Computed values

NiV3(PO4)4 (Pm, No. 6) by HSE06 hybrid DFT => theoretical minimum vertical gap between the valence and conduction bands 1.58 eV
PtCr2O6 (Pnnm, No. 58) by HSE06 hybrid DFT => theoretical minimum vertical gap between the valence and conduction bands 1.05 eV